We ran r²SCAN with HSE06 band edges on a Si dopant on a Ga site in CdGaAsS (No. 160) (in the growth that favours it most) and found that its E_form (E_F at midgap) is 0.02 eV.
We ran r²SCAN with HSE06 band edges on a S dopant on a P site in BaP8 (No. 2) (site 2i at 0.1 0.38 0.67, in the growth that favours it most) and found that its E_form (E_F at midgap) is 1.46 eV.